DFT results

CHfNZr [Pm]
functional: DFT (LDA)
density of states within about 0.4 eV of the Fermi energy: 0.242 states/eV per atom